Calculated properties

Q: What does harmonic transition-state theory on RPBE//rev-vdW-DF2 give for MoOI2_ads → MoI2_ads + O_ads on silicon-terminated tetragonal MoSi2(112)?
A: The log10(k1/s⁻¹), forward step, T = 200 °C is 9.7, the log10(k1/s⁻¹), forward step, T = 300 °C is 10.2, the log10(k1/s⁻¹), forward step, T = 400 °C is 10.6 and the base-10 logarithm of the per-site reverse rate constant in s⁻¹ at 300 °C and unit coverages is 4.0.

Q: What does r²SCAN give for the fluorine-on-oxygen substitutional defect in InGaZnO4 (amorphous, 3 K/ps cooling) (charge +1, as a fluoride ion, with F bonded to Zn at 2.13 Å, In at 2.15 Å, In at 2.29 Å, Zn at 2.38 Å) (remark: a learned potential made the glass)?
A: The largest harmonic vibrational wavenumber with only the defect atoms free to move is 409 cm-1 and the Bader charge of that F is -0.79 e.

Q: What does HSE06 give for O on S's site in free-standing monolayer 1T-PtS2?
A: The charge state with the lowest formation energy at midgap EF is 0.00 e and the single stable charge state is 0.00 e.

Task: estimate the ωB97X-D3(BJ) result for the entrance-channel complex of the gas-phase TaF5 + Al(C2H5)3 → Ta(C2H5)F4 + Al(C2H5)2F exchange reaction (S = 0).
Answer: r_Al–F (bond formed during the reaction) 2.05 angstrom and Al-F MBO (bond formed on reaction) 0.26

Task: estimate the CCSD(T)//ωB97X-D3(BJ) result for the gas-phase DEA reaction SiCl2I2 + e⁻ → SiClI2 + Cl⁻ (remark: not checked against measurements).
Answer: 0 K thermochemical threshold energy 0.87 eV

Task: estimate the PBEsol result for the type A step (close-packed edge, {100}-type riser) between (111) terraces of cobalt disilicide (CoSi2) (fluorite structure, unreconstructed, Si-Co-Si trilayer-terminated terraces, single-layer step, vicinal (223) surface, terrace width 15.2 Å, most stable edge termination in PBEsol at mid-range chemical potentials, lowest-coordinated atom 5-fold Si, 1 excess Si per period relative to bulk and terraces, for the 7-fold coordinated Si atom (cutoff 2.76 Å)).
Answer: outward displacement from the bulk position normal to the vicinal surface -0.09 angstrom and mean signed deviation of bond lengths from their bulk values -2.3 %

Task: estimate the r2SCAN with semicore states result for an In atom (bonded to 5 O at 2.07 to 2.23 Å) in amorphous In-Ga-Zn oxide (In:Ga:Zn = 4:2:3) (defect-free, quenched sample 1) (remark: such values missed their lab check, which had only other elements; a learned potential made the glass).
Answer: ¹¹⁵In nuclear quadrupole coupling constant (C_Q) 204 MHz

Task: estimate the PBE0-D3(BJ) on r2SCAN+rVV10 geometries result for one CH4 molecule in a-SiO2 (normal density, bond-switching model) (remark: not checked against measurements; the glass is a bond-switching model).
Answer: median permeation activation energy EP (5 cells, maximum along the most favorable pathway through the glass, measured from the free gas) 1.33 eV and overall diffusion barrier along the optimal minimum-energy path (MEP) through the glass, referenced to the lowest-energy site (5-cell median) 1.63 eV

Q: What does PBEsol on r2SCAN geometries give for nickel diffusion via vacancies in TiAlN2 (I4_1/amd) (ordered compound, not a random alloy, X_N–V_N pair (X = migrating atom)) (remark: the same calculation in r2SCAN missed its lab check; diffusion in real samples may be far faster)?
A: The equilibrium-vacancy diffusion activation energy with the chemical potential set by N2 is 6.39 eV.

Q: What does PBEsol on r2SCAN geometries give for Se substituting for As at the (110) antiphase boundary in aluminum arsenide (AlAs) (F-43m) (after shear displacement parallel to the boundary plane, starting from the ideal structure, defect charge q = +1) (remark: not checked against measurements)?
A: The ΔE_seg (site adjacent to the fault plane, nearest position, negative = segregation favored) is 0.396 eV and the E_seg at the most stable site near the fault, negative for binding is -0.059 eV.

Task: estimate the r2SCAN+rVV10 result for a 3-atom Cu cluster on bare AlN(10-10) (unreacted with the surface) (remark: this method missed its lab check; the heaped form may be barely stable, or a saddle).
Answer: energy of the heaped or upright form less the flat-lying form 1.12 eV

Q: What does HSE06 give for oxygen vacancy near the a-Al2O3/a-InGaZnO4 interface (1.5 Å into the amorphous InGaZnO4 from interface 1, total charge +2, reaction: H in the O vacancy + H on a nearby anion → the vacancy + H2) (remark: one path at one site in one model; not checked against measurements)?
A: The forward reaction barrier is 1.39 eV.

Task: estimate the ωB97M-V without VV10//ωB97X-D3(BJ) result for gaseous SeO2Br (name: bromodioxoselenium).
Answer: permanent electric dipole moment 2.29 D

Task: estimate the HISS result for a rhodium interstitial defect in silicon (Si) (net magnetization 1 μB (q = 0), 0 μB (q = -1)) (remark: such values missed their lab check).
Answer: vertical emission energy for radiative capture of an electron by the defect in charge state 0 0.44 eV, E_abs for electron photoemission to the conduction band from q = -1 (vertical) 0.89 eV, vertical optical emission energy, defect to valence band, charge -1 before capture 0.54 eV and vertical photoionisation energy for hole release from charge state 0 0.99 eV

Q: What does RPBE//rev-vdW-DF2 give for MoOF on Mo(111) (remark: the same calculation in rev-vdW-DF2 missed its lab check)?
A: The adsorption energy, with more negative values meaning stronger binding is -5.28 eV and the energy of formation from Mo(s), HF(g), H2O(g) and H2(g) is -2.44 eV.

Task: estimate the RPBE result for Cu self-diffusion along the Σ27 (115)[1-10] symmetric tilt grain boundary in fcc Cu (remark: the same calculation in r2SCAN missed its lab check).
Answer: v_Cu migration energy, [1-10] direction 0.30 eV, v_Cu migration energy, [55-2] direction 0.57 eV and self-interstitial migration barrier along [1-10] (Cu) 0.29 eV

Q: What does optB88-vdW//rev-vdW-DF2 give for loss of one F atom from adsorbed SiClF to the surface, forming SiCl* and F*, on Si-terminated TiSi2 (C54) (111) (remark: not checked against measurements)?
A: The ΔEr (each adsorbed species calculated separately) is 0.37 eV.

Task: estimate the r2SCAN-D4//ωB97X-D3(BJ) result for the gas-phase dissociation Si(CH2tBu)Cl3 → Si(CH2tBu)Cl2 + Cl (remark: not checked against measurements).
Answer: ΔE_diss(0 K) 4.61 eV

Q: What does ωB97X-D3(BJ) give for gaseous B(OH2)⁺ (singlet, cation of: aquaboron)?
A: The Hirshfeld atomic charge of B is 0.40 e and the Hirshfeld charge on the aqua ligand is 0.60 e.

Q: What does RPBE on rescaled rev-vdW-DF2 geometries give for one O atom filling a monovacancy 0.3 Å beneath the Ru(10-11) surface (O moves off-site on relaxation) (remark: the same calculation in rev-vdW-DF2 missed its lab check on pure metals; metastable, as the impurity lies lower away from the site)?
A: The energy to replace one ruthenium atom with oxygen, using gaseous H2O minus H2 as the source and solid ruthenium as the sink is 1.06 eV and the segregation energy E_seg with respect to the same type of site at a depth of 4.4 Å (negative if this site is favoured) is -3.02 eV.

Q: What does PBEsol on rescaled r2SCAN geometries give for a freestanding 3.04 nm (110) film of nickel monoaluminide (NiAl) (Pm-3m) (slab of 15 atomic layers, ordered H adlayer (8.6 atoms/nm²) on the top surface, 300 K, transport along [001]) (remark: not checked against measurements)?
A: The Sharvin conductance per unit width with EF shifted by -0.2 eV is 34.2 G₀/nm, the Sharvin conductance per unit width with EF shifted by -0.1 eV is 34.4 G₀/nm, the Sharvin conductance per unit width with EF shifted by +0.1 eV is 32.2 G₀/nm and the Sharvin conductance per unit width with EF shifted by +0.2 eV is 29.5 G₀/nm.

Q: What does ωB97X-D3(BJ) give for the gas-phase ligand exchange Rh(cod)Cp + Al(CH3)3 → Rh(CH3)(cod) + Al(CH3)2Cp (cod: 1,5-cyclooctadiene)?
A: The bond length r(Rh–C) (reactant 1, reacting bond) is 2.22 angstrom, the Rh-C Mayer BO (reacting bond, reactant 1) is 1.81, the Hirshfeld stockholder charge of the first reactant's rhodium atom is 0.35 e, the internuclear distance of the reacting Al–C bond in the second reactant is 1.96 angstrom, the Al–C Mayer bond order in the second reactant (reacting bond) is 1.05 and the Hirshfeld charge on Al in the second reactant is 0.59 e.

Q: What does rev-vdW-DF2 give for rhodium(III) iodide (RhI3) (C2/m)?
A: The d_min(I-Rh) is 2.676 angstrom.

Q: What does HSE06 give for iron replacing indium in bixbyite indium sesquioxide (Ia-3) (uncharged defect on the S6 indium position, spin state with 2S = 5)?
A: The on-site force constant of Fe along the softest direction is 8.6 eV/Å², the on-site IFC of Fe (intermediate axis) is 13.0 eV/Å² and the maximum principal value of the onsite force-constant tensor Φii of the iron atom is 13.0 eV/Å².